Simulation summary

LaS2 [Pnma] was studied in r2SCAN meta-GGA, where its effective mass of electrons equals 0.45 m_e. Within r2SCAN meta-GGA, Zn2(AsO4)(OH) [Pnnm] is found to have an effective mass of electrons of 0.37 m_e. Within r2SCAN meta-GGA, BaHfF6 [Fm-3m] is found to have an effective mass of electrons of 0.67 m_e. Na3PdH5 [P4/mbm] was studied in r2SCAN meta-GGA, where its effective mass of electrons equals 0.62 m_e. Ra2CmMoO6 [I4/mmm] was studied in r²SCAN+U, where its effective mass of electrons equals 0.88 m_e. LaGdO2Cl2 [P4mm] was studied in r2SCAN meta-GGA, where its effective mass of electrons equals 42.00 m_e. Within r2SCAN meta-GGA, SrAl2Si2O8 [C2/c] is found to have an effective mass of electrons of 0.48 m_e. BaCaCr2O8 [P-3m1] was studied in r2SCAN meta-GGA, where its effective mass of electrons equals 5.00 m_e. Within r²SCAN+U, CrO(PO4) [Pnma] is found to have an effective mass of electrons of 12.00 m_e. RbLiS [P4/nmm] was studied in r2SCAN meta-GGA, where its effective mass of electrons equals 0.36 m_e. Within r²SCAN+rVV10, LiLuCl4 [P2/c] is found to have an effective mass of electrons of 1.60 m_e. Within r²SCAN+rVV10, K2Y2USe6 [C2/m] is found to have an effective mass of electrons of 20.00 m_e. Within r²SCAN+rVV10, C15H13F [Cc] is found to have an effective mass of electrons of 2.80 m_e. BaAg2SnTe3Se [P1] was studied in r²SCAN+rVV10, where its effective mass of electrons equals 0.35 m_e. RbTl2AlF6 [R-3m] was studied in r2SCAN meta-GGA, where its effective mass of electrons equals 0.59 m_e. K2CuAuBr6 [I4/mmm] was studied in r²SCAN+rVV10, where its effective mass of electrons equals 0.25 m_e. C9H7ClO2 [P2_1/c] was studied in r²SCAN+rVV10, where its effective mass of electrons equals 9.30 m_e. NiTiF6 [Fm-3m] was studied in r²SCAN+U, where its effective mass of electrons equals 34.00 m_e. Nd4N2Te3 [Pnma] was studied in r²SCAN+rVV10, where its effective mass of electrons equals 0.92 m_e. Within r2SCAN meta-GGA, Sr6YRh(BO3)6 [R-3] is found to have an effective mass of electrons of 9.40 m_e. Within r2SCAN meta-GGA, K2BaRuO4 [I-4m2] is found to have an effective mass of electrons of 1.40 m_e. Within r²SCAN+U, LiTi3O6 [Cm] is found to have an effective mass of electrons of 4.00 m_e. Within r²SCAN+rVV10, RbInPo2 [I4/mcm] is found to have an effective mass of electrons of 0.26 m_e. Within r²SCAN+rVV10, Ba4SnS5 [I4] is found to have an effective mass of electrons of 0.49 m_e. Na10SrSn12 [I-43m] was studied in r2SCAN meta-GGA, where its effective mass of electrons equals 0.50 m_e. olivine LiFeAsO4 was studied in r²SCAN+U, where its effective mass of electrons equals 0.48 m_e. Within r²SCAN+rVV10, Cs2AgBaBr5 [Cmc21] is found to have an effective mass of electrons of 0.41 m_e. Within r²SCAN+rVV10, InOCl [Pmmn] is found to have an effective mass of electrons of 0.35 m_e. Within r²SCAN+rVV10, C11H5N3O4 [P-1] is found to have an effective mass of electrons of 6.20 m_e. Within r2SCAN meta-GGA, Ca6Si2O [Fm-3m] is found to have an effective mass of electrons of 0.17 m_e. Rb6Si10O23 [Amm2] was studied in r2SCAN meta-GGA, where its effective mass of electrons equals 0.48 m_e. Within r²SCAN+U, Bi2InCrO6 [P2_1/c] is found to have an effective mass of electrons of 0.69 m_e.